DFT results

| Formula | Space group | System | Functional | Result |
|---|---|---|---|---|
| trigonal AlGaO6W | No. 163 | - | PET-OMat-S+D3(BJ) (machine-learned potential) | stiffness matrix element C44 111.3 GPa; polycrystalline Poisson's ratio ν (Hill average) 0.274; longitudinal sound speed in the polycrystalline material 7.017 km s⁻¹; polycrystalline transverse sound velocity 3.915 km s⁻¹; elastic-constant Debye temperature TD 599.7 K |
| tetragonal Cu4Ti3 | No. 139 | ε_biax = +2.4% in the (001) plane | LAK | magnetic moment per atom 0.06 μB per atom |